Computed values

Hf<sub>4</sub>PbSnBa<sub>2</sub>O<sub>12</sub> (Pmm2)
functional: MACE-MPA-0 (machine-learned potential)
remark: doubtful: the cell and its end members may not have kept one structure
BaPbHf<sub>2</sub>O<sub>6</sub>–BaSnHf<sub>2</sub>O<sub>6</sub> mixing energy (Amm2 endmembers as reference): -1.175 meV/atom